Crystal & Symmetry & Case & Functional & Remark & Result \\
\hline
β-Ga$_2$O$_3$ & - & Mg–vacancy defect pair (Mg$_{\mathrm{Ga}}$–V$_{\mathrm{Ga}}$), on the 4-fold O-coordinated Ga site (mean Ga–O 1.84 Å) and the 6-fold O-coordinated Ga site (mean Ga–O 2.00 Å), magnetic moment 1 μB in the +1 charge state and 2 μB in the 0 state, metastable configuration for charges +1 and 0 & HSE06 hybrid DFT & the same atoms are lower as another defect; may be a broken-symmetry spin state; one charge is never the lowest (negative U); the pair isn't bound at some charges; such values missed their lab check & ΔE$_{rel}$ at q = +1, initial geometry q = 0 1.07 eV; Huang–Rhys S of the final charge state +1 after a vertical transition at the geometry of charge state 0 26; effective harmonic phonon energy of the q = +1 potential energy curve in the +1/0 configuration coordinate diagram 35 meV; ΔE$_{rel}$ at q = 0, initial geometry q = +1 1.14 eV; Huang–Rhys S of the final charge state 0 after a vertical transition at the geometry of charge state +1 26; effective harmonic phonon energy of the q = 0 potential energy curve in the +1/0 configuration coordinate diagram 37 meV \\
GaN & - & B–Li defect pair (B$_{\mathrm{Ga}}$–Li$_{\mathrm{Ga}}$), spin-polarized, total moment 1 μB at charge state +1 and 0 μB at charge state 0, not the lowest-energy structure but a metastable one at charge state +1 & DD-r2SCAN & the same atoms are lower as another defect; from an extrapolated curve; such values missed their lab check & ΔE$_{rel}$ at q = +1, initial geometry q = 0 0.62 eV; Huang–Rhys S of the final charge state +1 after a vertical transition at the geometry of charge state 0 15 \\
Si & - & Al–Fe defect pair (Al$_{\mathrm{Si}}$–Fe$_{\mathrm{i}}$), μ$_{tot}$(q = +1) = 4 μB, μ$_{tot}$(q = 0) = 3 μB & HISS & such values missed their lab check & ΔE$_{rel}$ at q = +1, initial geometry q = 0 0.10 eV; Huang–Rhys S of the final charge state +1 after a vertical transition at the geometry of charge state 0 5.4; effective harmonic phonon energy of the q = +1 potential energy curve in the +1/0 configuration coordinate diagram 19 meV; ΔE$_{rel}$ at q = 0, initial geometry q = +1 0.11 eV; Huang–Rhys S of the final charge state 0 after a vertical transition at the geometry of charge state +1 5.7; effective harmonic phonon energy of the q = 0 potential energy curve in the +1/0 configuration coordinate diagram 19 meV \\
zinc blende Si$_{0.5}$Ge$_{0.5}$ & F$\bar{4}$3m & H–O defect pair (H$_{\mathrm{i}}$–O$_{\mathrm{i}}$), chemically ordered alloy, total spin moment of 0 μ_B in the +1 charge state and 1 μ_B in the 0 charge state, with the +1 state in a metastable geometry & r2SCAN meta-GGA & one charge is never the lowest (negative U); such values missed their lab check & ΔE$_{rel}$ at q = 0, initial geometry q = +1 0.16 eV \\
rutile SnO$_2$ & - & N-on-O substitution (N$_{\mathrm{O}}$), μ$_{tot}$(q = +3) = 2 μB, μ$_{tot}$(q = +2) = 1 μB & HISS & it has rearranged away from the named sites; one charge is never the lowest (negative U); such values missed their lab check & ΔE$_{rel}$ at q = +3, initial geometry q = +2 1.65 eV; Huang–Rhys S of the final charge state +3 after a vertical transition at the geometry of charge state +2 48; effective harmonic phonon energy of the q = +3 potential energy curve in the +3/+2 configuration coordinate diagram 31 meV; ΔE$_{rel}$ at q = +2, initial geometry q = +3 1.79 eV; Huang–Rhys S of the final charge state +2 after a vertical transition at the geometry of charge state +3 49; effective harmonic phonon energy of the q = +2 potential energy curve in the +3/+2 configuration coordinate diagram 33 meV \\
ZnO & - & Ir-on-Zn substitution (Ir$_{\mathrm{Zn}}$), μ$_{tot}$(q = +1) = 2 μB, μ$_{tot}$(q = 0) = 3 μB & HSE06 hybrid DFT & a lower electronic state was found; from an extrapolated curve; such values missed their lab check & ΔE$_{rel}$ at q = 0, initial geometry q = +1 2.03 eV \\
c-In$_2$O$_3$ & - & Zn–vacancy defect pair (Zn$_{\mathrm{In}}$–V$_{\mathrm{In}}$), In sites: CN = 6 to O, d$_{avg}$ = 2.18 Å, and CN = 6 to O, d$_{avg}$ = 2.19 Å, M = 2 μB (q = 0), 1 μB (q = -1) & r2SCAN meta-GGA & from an extrapolated curve; such values missed their lab check & ΔE$_{rel}$ at q = -1, initial geometry q = 0 1.58 eV \\
α-quartz SiO$_2$ & P3$_2$21 & C–K defect pair (C$_{\mathrm{O}}$–K$_{\mathrm{i}}$), μ$_{tot}$(q = 0) = 1 μB, μ$_{tot}$(q = -1) = 0 μB & r2SCAN meta-GGA & such values missed their lab check & ΔE$_{rel}$ at q = 0, initial geometry q = -1 1.13 eV; Huang–Rhys S of the final charge state 0 after a vertical transition at the geometry of charge state -1 19; effective harmonic phonon energy of the q = 0 potential energy curve in the 0/-1 configuration coordinate diagram 50 meV; ΔE$_{rel}$ at q = -1, initial geometry q = 0 1.16 eV; Huang–Rhys S of the final charge state -1 after a vertical transition at the geometry of charge state 0 18; effective harmonic phonon energy of the q = -1 potential energy curve in the 0/-1 configuration coordinate diagram 54 meV \\
zinc blende ZnS & F$\bar{4}$3m & vanadium-on-Zn substitution, μ$_{tot}$(q = +1) = 2 μB, μ$_{tot}$(q = 0) = 3 μB & DD-r2SCAN & such values missed their lab check & ΔE$_{rel}$ at q = +1, initial geometry q = 0 0.52 eV; Huang–Rhys S of the final charge state +1 after a vertical transition at the geometry of charge state 0 20; effective harmonic phonon energy of the q = +1 potential energy curve in the +1/0 configuration coordinate diagram 25 meV; ΔE$_{rel}$ at q = 0, initial geometry q = +1 0.52 eV; Huang–Rhys S of the final charge state 0 after a vertical transition at the geometry of charge state +1 20; effective harmonic phonon energy of the q = 0 potential energy curve in the +1/0 configuration coordinate diagram 24 meV \\
CuAu-I Ga$_{0.5}$Al$_{0.5}$As & - & Fe-on-Al substitution (Fe$_{\mathrm{Al}}$), atomically ordered alloy & HSE06 hybrid DFT & unreliable, as a larger cell changes the relaxation energy greatly; this method missed its lab check on levels & lattice relaxation energy for electron capture by the 0 charge state 0.11 eV \\
α-Al$_2$O$_3$ & - & Ag interstitial (Ag$_{\mathrm{i}}$), μ$_{tot}$(q = +2) = 1 μB, μ$_{tot}$(q = +1) = 0 μB & r2SCAN meta-GGA & the same atoms are lower as another defect; such values missed their lab check & ΔE$_{rel}$ at q = +2, initial geometry q = +1 1.10 eV; Huang–Rhys S of the final charge state +2 after a vertical transition at the geometry of charge state +1 15; effective harmonic phonon energy of the q = +2 potential energy curve in the +2/+1 configuration coordinate diagram 62 meV; ΔE$_{rel}$ at q = +1, initial geometry q = +2 1.26 eV; Huang–Rhys S of the final charge state +1 after a vertical transition at the geometry of charge state +2 17; effective harmonic phonon energy of the q = +1 potential energy curve in the +2/+1 configuration coordinate diagram 64 meV \\
rutile TiO2 & P42/mnm & Ir on Ti's site, net spin 0 μB at charge -1 and 1 μB at charge -2 & HISS & depends on the cell's size; such values missed their lab check & ΔE$_{rel}$ at q = -1, initial geometry q = -2 1.08 eV; Huang–Rhys S of the final charge state -1 after a vertical transition at the geometry of charge state -2 16; effective harmonic phonon energy of the q = -1 potential energy curve in the -1/-2 configuration coordinate diagram 61 meV; effective harmonic phonon energy of the q = -2 potential energy curve in the -1/-2 configuration coordinate diagram 57 meV \\